First-principles data

Crystal & System & Method & Remark & Result \\
\hline
a free-standing (001) film of 6 cation layers cut from tetragonal (P42/nmc) HfO2 & indexed on a 3.6 × 3.6 × 5.2 Å cell, with 1 HCl taken up on each face per 25 Å² cell & r2SCAN+rVV10 & not checked against measurements; the film left that phase as it relaxed, and what it became depends on the search & ⟨q$_{Bader}$⟩ of cations in cation layer 1 (surface layer = 1, average of both faces) 2.60 e; ⟨q$_{Bader}$⟩ of cations in cation layer 2 (surface layer = 1, average of both faces) 2.64 e; ⟨q$_{Bader}$⟩ of cations in cation layer 3 (surface layer = 1, average of both faces) 2.65 e \\
free-standing wurtzite (P6_3mc) ZnO(0001) slab with 10 cation layers & 2×2 cell, with 1 × (O²⁻ added on the positive face and O²⁻ taken off on the negative face) per 36 Å² cell & r2SCAN+rVV10 & not checked against measurements; the relaxation didn't fully converge & ⟨q$_{Bader}$⟩ of cations in cation layer 1 (numbered from the surface that P points to) 1.24 e; ⟨q$_{Bader}$⟩ of cations in cation layer 2 (numbered from the surface that P points to) 1.26 e; ⟨q$_{Bader}$⟩ of cations in cation layer 3 (numbered from the surface that P points to) 1.27 e; ⟨q$_{Bader}$⟩ of cations in cation layer 4 (numbered from the surface that P points to) 1.27 e; ⟨q$_{Bader}$⟩ of cations in cation layer 5 (numbered from the surface that P points to) 1.27 e; ⟨q$_{Bader}$⟩ of cations in cation layer 6 (numbered from the surface that P points to) 1.27 e \\
free-standing (011) slab of polar orthorhombic (Pca21) ZrO$_{2}$ with 10 cation layers & polar axis c, bare & r2SCAN+rVV10 & not checked against measurements; it may have no barrier to the lower form; only metastable & ⟨q$_{Bader}$⟩ of cations in cation layer 1 (numbered from the surface that P points to) 2.57 e; ⟨q$_{Bader}$⟩ of cations in cation layer 2 (numbered from the surface that P points to) 2.65 e; ⟨q$_{Bader}$⟩ of cations in cation layer 3 (numbered from the surface that P points to) 2.68 e; ⟨q$_{Bader}$⟩ of cations in cation layer 4 (numbered from the surface that P points to) 2.68 e; ⟨q$_{Bader}$⟩ of cations in cation layer 5 (numbered from the surface that P points to) 2.68 e; ⟨q$_{Bader}$⟩ of cations in cation layer 6 (numbered from the surface that P points to) 2.68 e \\
a free-standing (0001) film of 4 cation layers cut from hexagonal (P-3m1) La2O3 & indexed on a 3.9 × 3.9 × 6.1 Å cell, 2×2 cell, with 2 × (O added as a peroxide) on each face per 53 Å² cell & r2SCAN+rVV10 & not checked against measurements & ⟨q$_{Bader}$⟩ of cations in cation layer 1 (surface layer = 1, average of both faces) 2.10 e; ⟨q$_{Bader}$⟩ of cations in cation layer 2 (surface layer = 1, average of both faces) 2.10 e \\